Simulation summary

At the DFT-HSE06 level, a sheet of AgBr shows an ionization potential of 7.22 eV. At the DFT-PBE level, hcp Tc in P6$_3$/mmc (remark: doubtful) shows an average Fermi velocity of 4.968 10⁵ m/s.